Calculated properties

Calculations on a Mg–vacancy defect pair (Mg$_{Al}$–V$_{O}$) in rhombohedral lanthanum aluminium oxide (R-3c) (ground-state structure at each charge state q) with DFT-r2SCAN (remark: rough, as the host's stress is far from linear; not checked against measurements) yield a pressure dependence of the (0/-1) level above E$_{V}$, d(E$_{T}$ − E$_{V}$)/dP of 2 meV/GPa and a pressure coefficient of the depth of the (0/-1) charge transition level below the conduction band edge of -8 meV/GPa.
Calculations on an ordered monolayer of the amine C12H27N (R-NH2 → RNH2*, R = dodecyl) on bare GaN(10-10) with r2SCAN+rVV10 on rev-vdW-DF2 geometries (remark: this kind of calculation missed its lab check; at one density or more, protons moved, so the layer isn't quite the equation's product) yield a grafting density σ with minimum energy per molecule (σ = 2.43, 3.04 or 4.06) of 3.04 molecules/nm².
Calculations on an O atom (bonded to 2 In and 1 Ga; 3.64 Å from the defect) at an O vacancy (charge +2; the missing O was bonded to 3 In and 1 Zn; nearest metals In at 2.2 Å, In at 2.4 Å, In at 2.4 Å, Zn at 2.9 Å and Ga at 3.5 Å) in amorphous oxide with a metal composition of In:Ga:Zn = 2:1:1 with LAK on r2SCAN geometries (remark: such values missed their lab check; a learned potential made the glass; includes a lasting rearrangement of the glass) yield an electric quadrupole coupling constant C_Q of the O-17 nucleus of 3.38 MHz.
Calculations on a C–Li defect pair (C$_{O}$–Li$_{i}$) in beta-gallium sesquioxide (C2/m) (charge +1, on the O site with 3 Ga at 1.84 to 1.94 Å, atom: Li with 3 O at 1.75 to 1.87 Å and 4 Ga at 2.42 to 2.56 Å, part of the defect) with DFT-r2SCAN yield a QTAIM atomic charge of Li in the ground state of 0.83 e.
With DFT-PBEsol, we obtain for the Mn interstitial (Mn$_{i}$) in zircon (ZrSiO$_{4}$) (at the lowest point of the migration energy curve) (remark: not checked against measurements) a relaxation volume in charge state +3 with the Fermi level at the valence band maximum of 10.8 Å^3 and a defect relaxation volume in charge state +3 at E$_{F}$ = E$_{CBM}$ of 23.2 Å^3.
With PBEsol on HSE06 geometries, we obtain for the Rh interstitial (Rh$_{i}$) in alpha-aluminum(III) oxide (charge +1, spin 1, about S6 symmetry, nucleus: Al with 6 O at 1.83 to 2.06 Å, 2.84 Å from the atom with the most spin, mean of 6 alike) (remark: the isotropic part lacks core polarization) an a$_{iso}$(²⁷Al) of -1.56 MHz and a ²⁷Al dipolar hyperfine coupling b (A$_{∥}$ = a$_{iso}$ + 2b) of 0.64 MHz.
Calculations on SiBr$_{2}$I$_{2}$(ads) → SiBr$_{2}$I(ads) + I(ads) on tetragonal MoSi$_{2}$(110) (Mo/Si termination) with rev-vdW-DF2 (remark: this method missed its lab check; the barrier may be too low, as DFT didn't follow the whole path) yield an E$_{TS}$ − E$_{IS}$, with the adsorbed reactant as initial state of 0.29 eV and a transition-state energy referenced to the vapour-phase reactant of -2.69 eV.
With G0W0@ωB97X-D3(BJ)//ωB97X-D3(BJ), we obtain for gaseous TaCl5(PMe3) (name: pentachloro(trimethylphosphine)tantalum) (remark: not checked against measurements) an E$_{B}$ of occupied level 7 (numbered from the HOMO, degenerate levels grouped) of 13.2 eV, an E$_{B}$ of occupied level 8 (numbered from the HOMO, degenerate levels grouped) of 13.6 eV, an E$_{B}$ of occupied level 9 (numbered from the HOMO, degenerate levels grouped) of 14.3 eV, an E$_{B}$ of occupied level 10 (numbered from the HOMO, degenerate levels grouped) of 14.5 eV, an E$_{B}$ of occupied level 11 (numbered from the HOMO, degenerate levels grouped) of 15.1 eV and an E$_{B}$ of occupied level 12 (numbered from the HOMO, degenerate levels grouped) of 15.7 eV.
With DFT-PBEsol, we obtain for an isolated Cu adatom on Cu(110) biaxially compressed by 3% (remark: not checked against measurements) an exchange diffusion barrier with a surface atom of 0.261 eV.
With rev-vdW-DF2//r2SCAN+rVV10, we obtain for the ligand transfer F* + SiF2Cl2 → Cl* + SiF3Cl, which hands Cl to a top La atom (originally bonded to 9 F) on LaF3(0001) (1.33 nm² cell) (remark: r2SCAN+rVV10 missed its lab check on barriers; a higher saddle may lie on the way; other bonds change too) an activation energy E$_{a}$, referenced to the adsorbed state of 0.40 eV.
With transition-state theory on HSE06//r2SCAN+rVV10 with r2SCAN+rVV10's prefactor, we obtain for a single H adatom supported on a MoTe$_{2}$ monolayer sheet (remark: the same calculation in r2SCAN+rVV10 missed its lab check on barriers; the program warned about an electronic state) a rate constant k$_{hop}$(25 °C) per path, easiest direction of 0.00082 s⁻¹, a rate constant k$_{hop}$(100 °C) per path, easiest direction of 1.5 s⁻¹, a rate constant k$_{hop}$(250 °C) per path, easiest direction of 8000 s⁻¹ and a rate constant k$_{hop}$(400 °C) per path, easiest direction of 930000 s⁻¹.
With binary-encounter-Bethe (BEB) theory on G0W0 levels//ωB97X-D3(BJ), we obtain for gaseous SnMeI2 (name: diiodo(methyl)tin) (remark: not checked against measurements) a total electron impact ionisation cross-section at 10 eV of 0.461 Å², a total electron impact ionisation cross-section at 12 eV of 2.61 Å², a total electron impact ionisation cross-section at 15 eV of 6.06 Å², a total electron impact ionisation cross-section at 20 eV of 10.9 Å², a total electron impact ionisation cross-section at 30 eV of 16.3 Å² and a total electron impact ionisation cross-section at 50 eV of 19.0 Å².